Calculated properties

## alpha-CdP2
HSE06 results
magnetization M: 0.0 μ_B/atom

## Na2BaUOS4 (Pm)
HSE06 results
calculated smallest direct band-gap energy Eg,dir: 1.65 eV

## Rb2LiRhH6 (P-3m1)
r2SCAN+rVV10 results
magnetization M: 0.0 μ_B/atom

## CaPd2In (Fm-3m)
r2SCAN results
solar absorptance of a flat surface: 29 %
plasmonic quality factor −ε1/ε2 at 633 nm: 1.15
R at 633 nm: 67 %
luminous transmittance in daylight (10 nm film): 51 %

## Rb2K2CdP2 (R-3m)
r2SCAN+rVV10 results
crystallographic density Dx: 2.67 g/cm³
energy above the convex hull of competing phases: 1 meV atom⁻¹
E_coh: 2.15 eV/atom

## NdRu2Rh2B4 (P-4)
PBEsol, from the Fermi surface results
mean plasma frequency: 2.26 eV

## MgZnGeSe4 (I-4), temperature: 300, carriers: holes, doping: 19
r2SCAN's bands with HSE06's correction to the gap (with spin-orbit coupling) results
bandgap calculated with spin–orbit coupling (SOC): 2.78 eV

## AgCdTeI (Cc)
r2SCAN+rVV10 results
V/N: 35 A^3/atom

## ErTl3 (Pm-3m)
PBEsol, quasi-harmonic to first order results
PBEsol coefficient of linear thermal expansion (CLTE) at 300 K, averaged over the three axes: 21.2 ×10⁻⁶ K⁻¹
average Grüneisen parameter at 300 K (PBEsol): 2.19
isochoric thermal pressure coefficient at 300 K calculated with the PBEsol functional: 3.60 MPa/K

## Li2TiO3 (Immm)
r2SCAN results
crystallographic density Dx: 3.54 g/cm³
measured: Li2TiO3 (C2/c): density 3.42 g/cm³

## elpasolite-type (NH4)2NaGaF6
HSE06 results
calculated bandgap energy: 8.4 eV

## Tl3AgTe2 (P21/c)
r2SCAN+rVV10 results
crystallographic density Dx: 8.84 g/cm³
energy above the convex hull of competing phases: -1 meV atom⁻¹
E_coh: 2.83 eV/atom

## NaAl2Se3I (Cm)
r2SCAN results
optical permittivity ε_opt: 4.14

## SrPd2Cd2 (I4/mmm)
r2SCAN results
solar absorptance of a flat surface: 33 %
plasmonic quality factor −ε1/ε2 at 633 nm: 0.80
R at 633 nm: 65 %
luminous transmittance in daylight (10 nm film): 38 %

## BrCl (P3121)
r2SCAN+D4 results
magnetization M: 0.0 μ_B/atom

## CaCuAl (P-6m2)
PBEsol results
magnetization M: 0.0 μ_B/atom